First-principles data

HSE06 ΔSCF gives an added Sb atom (bonded to 3 N at 2.11 to 2.43 Å and 1 Si at 2.62 Å; 6.5 Å into the amorphous Si3N4 from the interface) at a Si dangling bond (backed by three N) with Sb in place of the Si (charge -2; 6.5 Å into the amorphous Si3N4 from the interface) in a stack of SiO2 on Si3N4 (remark: atoms' shifts narrowly missed their lab check; one small model of the interface; the defect has rebonded away from its first site) a Sb 3d BE shift with respect to SbH3 vapour (energy zero: a-Si3N4 valence band maximum for the solid, vacuum level for the vapour) of -9.46 eV.